First-principles data

Compound & Symmetry & Case & Theory & Remark & Result \\
\hline
YCuO3 (yttrium copper oxide) & Pnma & - & DD-RSH-CAM & doubtful: the cells may be in different spin or electronic states, so their differences needn't come from the stated change & theoretical largest gap near EF 2.292 eV; theoretical occupied-unoccupied gap 2.292 eV \\
ZrPt2S6 (zirconium platinum sulfide) & C2/m & two-dimensional (2D) nanosheet, 1 layer & HSE06+D3 & - & cleavage energy 0.29 J m⁻² \\
Y2Au3Zn4Al & C222 & Cu substituting for Au (8-fold site), 1 in 9 & DFT-r2SCAN & - & N(E) within ~0.4 eV of EF 0.441 states/eV per atom \\
ScZnSn & Pnma & (010) surface, 8.6 Å film & DFT (LDA) & doubtful: it includes the strain energy of another functional's geometry & surface energy σ 1.49 J m⁻² \\
Sc8As3SeS4 & R-3m & P substituting for As, 1 in 6 & r2SCAN+SOC & doubtful: it includes the strain energy of another functional's geometry & substitution energy E_sub -0.35 eV \\
Sc8Te (scandium telluride) & P-62m & (10-10) facet, 14.5 Å film & vdW-DF2 & - & work function 3.59 eV \\
intermetallic La2YPt4Ga3 & C222 & V_Pt^0 (site 3 of 3), 30-atom cell, from the pure elements & DFT-PBEsol & - & ΔEf 2.40 eV \\
La2PbTiO6 & R3 & F substituting for O (site 1 of 2), 1 in 24 & WC & - & M_tot per cell 1 Bohr magnetons; largest atomic spin magnetic moment 0.432 Bohr magnetons \\
Ba3In2P4 & C2/m & - & DFT-r2SCAN & - & electron effective mass 0.34 mₑ \\
(110)-oriented intermetallic MgTiAuAg surface & F-43m & 6.8 Å film & DFT-PBEsol & - & surface energy σ 1.40 J m⁻² \\
(110)-oriented intermetallic Pt5NiCu4 surface & P4/mmm & 5.8 Å film & EAM (force field) & - & surface energy σ 2.48 J m⁻² \\
RuCoCu2 & P4/mmm & - & DFT-PBEsol & without LO-TO splitting & highest Γ-point phonon frequency 268 cm^-1 \\